In5AlN6 (Cm, #8), under uniaxial strain of +0.75% in the [100] direction; DFT-PBEsol; largest N–ligand distance in the first coordination shell 2.220 angstrom; average transverse strain -0.229 %
SnGeSi2O8 (Imm2, #44), under an applied pressure of 10 GPa; HSE06@PBE; computed Eg 4.96 eV
Cs2Pt3S2Se2 (Fmm2); DFT-PBE; harmonic mean of the directional hole effective masses 1.426 m₀
MoS3 (molybdenum trisulfide), nanosheet, -0.5% in-plane biaxial strain; DFT-PBEsol (remark: doubtful: the cell may not be fully relaxed); strain energy Es 0.355 meV/atom; avg. in-plane σ2D (tension > 0) -0.149 N/m